LiIrSe₂ (lithium iridium selenide) in R-3m / r2SCAN meta-GGA / volume 18.6 Å^3/atom
PtSSe in P-3m1 / r2SCAN+D3(BJ) (remark: without LO-TO splitting) / highest Γ-point phonon frequency 334 cm-1
TlSe-type InGaTe2 in I4/mcm, at 1 GPa / MACE-MPA-0 (machine-learned potential) / wavenumber of the lowest-lying optical phonon at the Brillouin zone centre (negative if imaginary) -25.73 cm-1
LiNbO3-type ZnSnO3 in R3c, +1.5% uniaxial strain along [0001] / DFT (PBEsol) (remark: doubtful) / average high-frequency dielectric constant 4.980 / n_avg (long-wavelength limit, mean over directions) 2.232